Computed values

| formula | system | theory | remark | stable charge state at the a-InGa<sub>3</sub>Zn<sub>2</sub>O<sub>8</sub> VBM [e] | stable charge q with the Fermi energy at the amorphous InGa<sub>3</sub>Zn<sub>2</sub>O<sub>8</sub> conduction-band edge [e] |
|---|---|---|---|---|---|
| oxygen vacancy with 2 incorporated hydrogen atoms near the interface of amorphous HfO<sub>2</sub> on amorphous InGa<sub>3</sub>Zn<sub>2</sub>O<sub>8</sub> | 2.5 Å into the amorphous InGa3Zn2O8 from interface 1 | TASK | one site in one model; shallow levels aren't counted; the passivant doesn't stay bonded at the defect; includes a wider rearrangement of the stack | 4 | 2 |